DFT results

formula  case  theory  remark  adsorption energy E_ads of the reactant (negative = exothermic) [eV]  energy of the separated products relative to the separated reactants [eV]  ΔE_rxn (separated reactants → separated products, best site found) [eV]  energy of reaction with all products still adsorbed, relative to the isolated reactants [eV]
(101) face of α-cristobalite (SiO2) bearing 4.9 single silanols (≡Si–OH) per square nanometre  reaction O-AlMe2* + H2O2 → O-AlMe(OOH)* + CH4 (co-reactant's ligand exchange; following O-H* + AlMe3 → O-AlMe2* + CH4; the grafted Al is bonded to one O and one OH of the surface), 1.63 nm² cell  HSE06-D3(BJ)//r2SCAN+rVV10  not checked against measurements  -0.79  -1.20  -1.68  -1.07